monoclinic ZrO<sub>2</sub> [P2<sub>1</sub>/c], complex formed by Zr-site La and Zr-site Ti, charge -2, spin 1/2, about C1 symmetry, nucleus: O with 1 Ti at 1.92 Å, 1 Zr at 2.05 Å and 1 La at 2.27 Å, 1.92 Å from the atom with the most spin / DFT-HSE06 / principal ¹⁷O hyperfine value (smallest in size) -0.63 MHz / principal ¹⁷O hyperfine value (middle in size) 5.45 MHz / principal ¹⁷O hyperfine value (largest in size) 8.41 MHz / core-polarization part of the isotropic ¹⁷O hyperfine coupling -0.24 MHz